Calculated properties

Compound & Space group & Functional & Result \\
\hline
Ba-In compound BaIn2 & Imma & DFT (r2SCAN) & a-axis plasma energy 2.7 eV; b-axis plasma energy 1.8 eV; c-axis plasma frequency 2.0 eV \\
CoSbTe & Pmn21 & DFT (r2SCAN) & unscreened plasma energy ħω_pl 1.9 eV; root-mean-square Fermi velocity 0.38 ×10⁶ m/s; density of states at the Fermi level for both spins 0.19 per eV per atom; electron–phonon mass-enhancement parameter λ 0.07; λtr 0.09; phonon energy at which the cumulative transport electron-phonon coupling reaches half its total 22 meV \\
alpha-vanadium hemicarbide & - & DFT (r2SCAN) & unscreened plasma energy ħω_pl 2.5 eV; root-mean-square Fermi velocity 0.24 ×10⁶ m/s; density of states at the Fermi level for both spins 0.46 per eV per atom; electron–phonon mass-enhancement parameter λ 0.31; λtr 0.31; phonon energy at which the cumulative transport electron-phonon coupling reaches half its total 29 meV \\
Zr2B (zirconium boride) & R-3m & DFT (r2SCAN) & unscreened plasma energy ħω_pl 3.7 eV; root-mean-square Fermi velocity 0.41 ×10⁶ m/s; logarithmic average phonon frequency ω_log 15 meV; coupling-weighted RMS phonon energy 21 meV; Eliashberg function moment 2∫ω α²F(ω) dω 240 meV²; phonon energy ħω where cumulative λ(ω) reaches λ/2 13 meV \\
D019 WIr3 & - & PBEsol+SOC & unscreened plasma energy ħω_pl 4.6 eV; root-mean-square Fermi velocity 0.46 ×10⁶ m/s; density of states at the Fermi level for both spins 0.54 per eV per atom; electron–phonon mass-enhancement parameter λ 0.36; λtr 0.37; phonon energy at which the cumulative transport electron-phonon coupling reaches half its total 19 meV \\
Ru2VGa & Fm-3m & DFT (r2SCAN) & unscreened plasma energy ħω_pl 2.1 eV; root-mean-square Fermi velocity 0.42 ×10⁶ m/s; density of states at the Fermi level for both spins 0.13 per eV per atom; electron–phonon mass-enhancement parameter λ 0.10; λtr 0.10; phonon energy at which the cumulative transport electron-phonon coupling reaches half its total 22 meV \\
La5AsTe4 & I4/mmm & PBEsol+SOC & unscreened plasma energy ħω_pl 4.1 eV; root-mean-square Fermi velocity 0.59 ×10⁶ m/s; density of states at the Fermi level for both spins 0.59 per eV per atom; electron–phonon mass-enhancement parameter λ 0.32; λtr 0.37; phonon energy at which the cumulative transport electron-phonon coupling reaches half its total 11 meV \\
Hf-V-Ir compound Hf2V3Ir & R-3m & PBEsol+SOC & unscreened plasma energy ħω_pl 3.1 eV; root-mean-square Fermi velocity 0.35 ×10⁶ m/s; logarithmic average phonon frequency ω_log 22 meV; coupling-weighted RMS phonon energy 25 meV; Eliashberg function moment 2∫ω α²F(ω) dω 130 meV²; phonon energy ħω where cumulative λ(ω) reaches λ/2 28 meV \\
La-Mg-Ga compound LaMg4Ga3 & P4/mmm & DFT (r2SCAN) & a-axis plasma energy 4.8 eV; c-axis plasma frequency 3.5 eV \\
ε-titanium(II) oxide & - & DFT (r2SCAN) & a-axis plasma energy 1.9 eV; c-axis plasma frequency 1.9 eV \\
Tb-Mg-Co compound TbMgCo4 & F-43m & DFT-PBEsol & majority-spin plasma energy 2.4 eV; majority-spin density of states at the Fermi level 0.12 per eV per atom; λ (majority spin) 0.10; majority-spin transport electron-phonon coupling constant 0.11; minority-spin plasma energy 2.5 eV; N(EF) for minority spin 1.48 per eV per atom \\
Y-Co-Al compound YCoAl2 & Cmcm & DFT (r2SCAN) & a-axis plasma energy 4.3 eV; b-axis plasma energy 2.9 eV; c-axis plasma frequency 3.8 eV \\
TiTaC2 (titanium tantalum carbide) & P4/mmm & PBEsol+SOC & unscreened plasma energy ħω_pl 6.2 eV; root-mean-square Fermi velocity 0.73 ×10⁶ m/s; logarithmic average phonon frequency ω_log 36 meV; coupling-weighted RMS phonon energy 50 meV; Eliashberg function moment 2∫ω α²F(ω) dω 1200 meV²; phonon energy ħω where cumulative λ(ω) reaches λ/2 35 meV \\
Y-Pt-Al compound YPt5Al2 & I4/mmm & PBEsol+SOC & unscreened plasma energy ħω_pl 3.8 eV; root-mean-square Fermi velocity 0.65 ×10⁶ m/s; density of states at the Fermi level for both spins 0.20 per eV per atom; electron–phonon mass-enhancement parameter λ 0.16; λtr 0.16; phonon energy at which the cumulative transport electron-phonon coupling reaches half its total 12 meV \\
Ca3Ni3Si2 (calcium nickel silicide) & Pnma & DFT-PBEsol & a-axis plasma energy 2.1 eV; b-axis plasma energy 3.3 eV; c-axis plasma frequency 1.3 eV \\
Ti2Nb2C3 (titanium niobium carbide) & C2/m & DFT (r2SCAN) & unscreened plasma energy ħω_pl 3.2 eV; root-mean-square Fermi velocity 0.39 ×10⁶ m/s; density of states at the Fermi level for both spins 0.32 per eV per atom; electron–phonon mass-enhancement parameter λ 0.32; λtr 0.34; phonon energy at which the cumulative transport electron-phonon coupling reaches half its total 29 meV \\